Simulation summary

[HSE06-D3(BJ)//r2SCAN+rVV10] (101) surface of α-cristobalite SiO₂ with 4.9 fluorine atoms per square nanometer, etch step (*O)3SiF + Cl(g) → (*O)2SiClF + *O• (Cl• breaking the Si-O back bond, from the Si side), simulation box with 1.63 nm² in-plane area: calculated initial thin-slab band gap including surface states = 8.23 eV, highest occupied level of the slab relative to the vacuum level before reaction = -10.3 eV, slab conduction band minimum (CBM) including surface states, relative to vacuum, before reaction = -2.07 eV, calculated band gap of the thin slab at the transition state, including surface states = 1.72 eV, calculated bandgap of the thin slab with surface states in the adsorbed-product configuration = 3.16 eV
[HSE06-D3(BJ)//r2SCAN+rVV10] H/Si(001)-(2×1) surface, reaction GeH3(g) + H* → GeH4(g) (abstraction by a radical) at a surface Si atom, simulation box cross-sectional area: 2.36 nm2 (remark: its k-points omit Γ, so the gap may be too wide): calculated band gap of the thin slab before the reaction step (surface states included) = 2.41 eV, highest occupied level of the slab relative to the vacuum level before the reaction = -5.62 eV, lowest unoccupied orbital energy of the unreacted slab on the vacuum scale = -3.21 eV, calculated thin-slab band gap including surface states at the transition state = 1.64 eV, calculated E_gap (thin slab, incl. surface states, after reaction, any gas product removed) = 1.57 eV, top of the slab's occupied states referenced to vacuum after the step once any gaseous product has left = -5.32 eV